LDA run on diamond cubic Si in Fd-3m, (110) surface, 3.8 Å film, hydrogen-capped finished: surface formation energy with respect to the bulk and H2 molecules = 0.103 J/m2
PBE run on α-Sn in Fd-3m, (111) surface, 11.5 Å film, hydrogen-capped finished: surface formation energy with respect to the bulk and H2 molecules = 0.388 J/m2
PBE run on (110) zincblende SnGe surface, hydrogen-terminated film, 6.6 Å thick finished: surface formation energy with respect to the bulk and H2 molecules = 0.415 J/m2
PBE run on SnGe4Si in P3m1, (11-20) surface, 6.2 Å film, hydrogen-capped finished: surface formation energy with respect to the bulk and H2 molecules = 0.248 J/m2